First-principles data

crystal; space group; system; method; remark; result
trigonal InGaNAs(11-20); P3m1; 7.4 Å slab; PBE; -; "mean distance to the nearest neighbour 2.170 Å; distance between the film's outermost nuclei 6.952 Å; shortest distance between two atoms 1.924 Å"
rutile CrO2; P42/mnm; neutral O interstitial, 24-atom cell, O-rich; PBE; doubtful: it includes the strain energy of another functional's geometry; defect formation energy 3.32 eV
trigonal PbCdI₄; P3m1; -; PBE+D3(BJ); -; "calculated widest gap near the Fermi level 1.908 eV; calculated gap between filled and empty levels 1.908 eV"
triclinic Mg₄SiGe₃N₈; P1; -; PET-MAD-S 1.6 (machine-learned potential); -; energy of formation -0.92 eV per atom